Within HSE, Zn on In's site in bixbyite In2O3 (Ia-3) (charge 0, spin 1/2, on the In site with 6 O at a mean 2.19 Å, about C2 symmetry, nucleus: O with 1 Zn at 2.10 Å and 3 In at 2.22 to 2.42 Å, with the most spin, mean of 2 alike) (remark: a lower, rearranged state exists) is found to have a p-projected spin magnetization within the atom's PAW sphere of 0.383 electrons.
Fe_Zr in monoclinic ZrO2 (charge 0, spin 2, about C1 symmetry, nucleus: O with 1 Fe at 1.88 Å and 2 Zr at 2.10 Å, 1.88 Å from the atom with the most spin) was studied in HSE (remark: the ground state is unsure), where its p-projected spin magnetization within the atom's PAW sphere equals -0.045 electrons.
Within HSE, the (V_O–V_O) defect complex in o-HfO2 (No. 29) (charge +1, spin 1/2, on the O site with 3 Hf at a mean 2.10 Å and the O site with 4 Hf at a mean 2.18 Å, about C1 symmetry, nucleus: O with 3 Hf at 2.05 to 2.16 Å, 2.11 Å from the atom with the most spin) (remark: the electron may be partly the host's own) is found to have a p-projected spin magnetization within the atom's PAW sphere of 0.013 electrons.
Pt on Zn's site in wurtzite ZnO (P63mc) (charge +1, spin 1/2, about Cs symmetry, nucleus: O with 3 Zn at 1.96 to 1.98 Å and 1 Pt at 2.21 Å, 2.21 Å from the atom with the most spin) was studied in HSE, where its p-projected spin magnetization within the atom's PAW sphere equals 0.202 electrons.
Within HSE, V_O in α-quartz GeO2 (charge +1, spin 1/2, about C1 symmetry, nucleus: O with 2 Ge at 1.74 to 1.77 Å, 1.77 Å from the atom with the most spin, the higher in isotropic coupling's size of 2 such) (remark: this charge is never the stable one) is found to have a p-projected spin magnetization within the atom's PAW sphere of 0.057 electrons.
Within HSE, N_i in α-Al2O3 (No. 167) (charge +1, spin 1, about C1 symmetry, nucleus: O with 4 Al at 1.84 to 2.01 Å, 2.57 Å from the atom with the most spin) (remark: a lower, rearranged state exists; the ground state is unsure) is found to have a p-projected spin magnetization within the atom's PAW sphere of 0.028 electrons.
The (V_O–V_Ti) defect complex in rutile TiO2 (No. 136) (charge -1, spin 1/2, about C1 symmetry, nucleus: O with 3 Ti at 1.95 to 1.98 Å, 2.45 Å from the atom with the most spin) was studied in HSE (remark: this charge is never the stable one), where its p-projected spin magnetization within the atom's PAW sphere equals 0.092 electrons.
The (Si_N–V_N) defect complex in β-Si3N4 (No. 176) (charge -1, spin 1/2, on the N site with 3 Si at a mean 1.74 Å and the N site with 3 Si at a mean 1.74 Å, about C1 symmetry, nucleus: N with 3 Si at 1.72 to 1.77 Å, 1.77 Å from the atom with the most spin) was studied in HSE (remark: this charge is never the stable one), where its p-projected spin magnetization within the atom's PAW sphere equals 0.040 electrons.
Within HSE, La_Hf in ordered Hf0.5Zr0.5O2 (No. 7) (polar orthorhombic phase, Hf and Zr in alternate (001) planes, charge +2, spin 3/2, about C1 symmetry, nucleus: O with 1 O at 2.08 Å, 1 Hf at 2.11 Å, 1 Zr at 2.11 Å and 1 La at 2.32 Å, 5.2 Å from the atom with the most spin) (remark: a lower, rearranged state exists; the defect's images may have set the spin's place) is found to have a p-projected spin magnetization within the atom's PAW sphere of 0.457 electrons.
Within HSE, the (Al_Si–H_i) defect complex in alpha-quartz SiO2 (No. 154) (charge -1, spin 1/2, about C1 symmetry, nucleus: O with 2 Si at 1.60 to 1.63 Å, 2.41 Å from the atom with the most spin) (remark: this charge is never the stable one) is found to have a p-projected spin magnetization within the atom's PAW sphere of 0.016 electrons.
Within HSE, Ga_N in GaN (charge +3, spin 1/2, about Cs symmetry, nucleus: N with 4 Ga at 1.85 to 1.97 Å, 3.49 Å from the atom with the most spin, mean of 2 alike) (remark: this charge is never the stable one) is found to have a p-projected spin magnetization within the atom's PAW sphere of 0.019 electrons.
N_O in sinoite (Si2N2O) (charge +1, spin 1, about Cs symmetry, nucleus: N with 2 Si at 1.77 Å, part of the defect and with the most spin) was studied in HSE (remark: HSE06, which gave the structure, may spread the hole too far), where its p-projected spin magnetization within the atom's PAW sphere equals 1.019 electrons.
The (V_Mg–H_i) defect complex in MgO (charge +1, spin 1, about Cs symmetry, nucleus: O with 6 Mg at 2.08 to 2.14 Å, 5.11 Å from the atom with the most spin, mean of 2 alike) was studied in HSE (remark: HSE06, which gave the structure, may spread the hole too far), where its p-projected spin magnetization within the atom's PAW sphere equals 0.028 electrons.
Within HSE, O_i in beta-Ga2O3 (No. 12) (charge -1, spin 1/2, about Ci symmetry, nucleus: O with 3 Ga at 1.81 to 1.95 Å, 4.59 Å from the atom with the most spin, mean of 2 alike) (remark: this charge is never the stable one) is found to have a p-projected spin magnetization within the atom's PAW sphere of 0.007 electrons.